Calculated properties

At the HSE06 (relaxed in HSE06) + transition-state theory with r²SCAN prefactors level, amorphous InGaZnO4 (quenching rate = 3 K/ps) containing one interstitial H2 molecule (mean over sites beside voids) (remark: a learned potential made the glass; not checked against measurements) shows a log₁₀(k/s⁻¹) of the lowest-barrier H2 migration hop at 100 °C, q = 0 of 0.2.